crystal, symmetry, case, theory, result
Mg2CuO3, P-3m1, -, DFT (PBEsol), magnetization M 0.17 μB/atom
MgGeN2, R3m, +1.6% biaxial strain in the (0001) plane, r2SCAN meta-GGA, V/N 12.2 Å³/atom